Calculated properties

Crystal & Functional & Eckart tunneling factor at the highest transition state (100 °C) & Eckart tunneling factor at the highest transition state (200 °C) & Eckart tunneling factor at the highest transition state (300 °C) & Eckart tunneling factor at the highest transition state (400 °C) \\
\hline
protolysis reaction WCl5(g) + (CH3)2NNH2(g) → W(CH3N(CH3)NH)Cl4(g) + HCl(g) & ωB97M-V//ωB97X-D3(BJ) & 1 & 1 & 1 & 1 \\